Computed values

With r2SCAN meta-GGA, we obtain for AgAlTe2 (space group I-42d) (+1.6% biaxial strain in the (110) plane) a calculated minimum direct energy gap of 1.618 eV. When unstrained AgAlTe2 (chalcopyrite, I-42d) is measured, the band gap is 2.35 eV.
With optB86b-vdW, we obtain for Ba₂Ga₃Si (space group P6/mmm) (biaxially strained by -2% in the (112̄0) plane) an average DOS within approximately ±0.4 eV of the Fermi level of 0.506 states/eV per atom.
Calculations on GaAlSe₃ (space group Cc) (lattice parameters set to GaAlS₃ values) with DFT (PBEsol) yield an orientationally averaged electronic relative permittivity ε_r,∞ of 8.249 and a long-wavelength index of refraction (isotropic average) of 2.872.
Calculations on CuPt-ordered InP₀.₅As₀.₅ with r2SCAN meta-GGA yield a lattice constant a of 4.247 Å, a c-axis length of 20.82 Å, a ρ_calc of 5.140 g/cm³ and a mean nearest-neighbour distance of 2.581 Å.
Calculations on Zr₃AuN (space group Pm3̄m) with HSE06 hybrid DFT yield a volume per atom of 17.4 Å³ per atom.
Calculations on WAgPtNi (space group I4̄m2) with r²SCAN+rVV10 yield a calculated band gap of 0.00 eV.
With HSE06 hybrid DFT, we obtain for ordered In₀.₅Al₀.₂₅Ga₀.₂₅P₀.₂₅As₀.₇₅ (space group Cm) a calculated band gap of 1.29 eV.
Calculations on TiSTe (space group P3m1) with r²SCAN+rVV10 yield a lowest optical phonon frequency at Γ (imaginary shown as negative) of 20.56 cm^-1.
Calculations on θ-TaN (space group P-6m2) with DFT-LDA yield an average DOS within approximately ±0.4 eV of the Fermi level of 0.069 states/eV per atom.
Calculations on wurtzite ZnO (space group P63mc) (-1% biaxial strain in the (10-10) plane) with HSE06 hybrid DFT yield a calculated band gap of 2.52 eV. When unstrained ZnO (wurtzite, P63mc) is measured, the band gap is 3.37 eV.
With rev-vdW-DF2, we obtain for Sr₄CoAu (space group P4/mmm) a magnetic moment per atom of 0.02 μB/atom.
With DFT-LDA, we obtain for Ag₂CdGeS₂Te₂ (space group C2) a formation energy from the elements of -0.21 eV/atom.
With AM05, we obtain for MnZrF6 (space group Fm-3m) (on the lattice of MnTiF6) (remark: without LO-TO splitting) a highest phonon wavenumber at q = 0 (without LO–TO splitting) of 729 cm^-1.
With r²SCAN+D3(BJ), we obtain for Pt₂AuCu (space group P4/mmm) a formation energy from the elements of -0.04 eV/atom.
Calculations on NiAlGe (space group F-43m) (+2.4% uniaxial strain along [110]) with DFT-LDA yield an average DOS within approximately ±0.2 eV of the Fermi level of 0.334 states/eV per atom, a mean magnitude of the group velocity on the Fermi surface of 8.902 10⁵ m/s, an E_strain of 4.204 meV/atom and a uniaxial normal stress (compression negative) of 4.020 GPa.
With MACE-MPA-0+D3(BJ) (machine-learned potential), we obtain for SrCd₂TeO₆ (space group R3̄) an isotropic shear modulus μ (Hill approximation) of 51.63 GPa, an E_Hill of 133.4 GPa, an elastic modulus C11 of 195.3 GPa, an elastic modulus C12 of 88.28 GPa, an elastic modulus C13 of 60.53 GPa and an elastic modulus C33 of 164.3 GPa.
Calculations on TaNb2Mo5 (space group I4/mmm) with r2SCAN meta-GGA yield a volume per atom of 16.4 Å³ per atom.
Calculations on Si₃Ni₂ (space group Immm) (lattice parameters set to Al₃Ni₂ values) with DFT (PBEsol) (remark: without LO-TO splitting) yield a highest phonon wavenumber at q = 0 (without LO–TO splitting) of 275 cm^-1.
With DFT (PBEsol), we obtain for AlB₂N₃ (space group Cmc2₁) (under 12 GPa pressure) (remark: without LO-TO splitting) a highest phonon wavenumber at q = 0 (without LO–TO splitting) of 1144 cm^-1.
With r2SCAN meta-GGA, we obtain for NaCl-type ScS (-2.25% [001] uniaxial strain, lateral dimensions fixed) (remark: without LO-TO splitting) a highest phonon wavenumber at q = 0 (without LO–TO splitting) of 364 cm^-1.
With DFT (PBEsol), we obtain for Pt₂CuIn (space group I4/mmm) an elastic modulus C13 of 172.3 GPa, an elastic modulus C33 of 252.7 GPa, an elastic modulus C44 of 74.73 GPa, an unscreened plasma energy averaged over polarisation directions of 6.932 eV, an in-plane Drude plasma frequency of 6.198 eV and a bare c-axis plasma frequency ω_p,c of 8.207 eV.
Calculations on NaIn₃P₂Te₂ (space group P4̄m2) (biaxially strained by -1% in the (001) plane) with HSE06 hybrid DFT (remark: without LO-TO splitting) yield a highest phonon wavenumber at q = 0 (without LO–TO splitting) of 320 cm^-1.
With HSE06 hybrid DFT, we obtain for Mg3Zn3S2Te3Se (space group Cm) (+2% uniaxial strain along [010], other dimensions held) a calculated band gap of 2.45 eV.
With DFT (PBEsol), we obtain for Rb₂CaBrClI₂ (space group Immm) an electron effective mass of 0.33 m_e.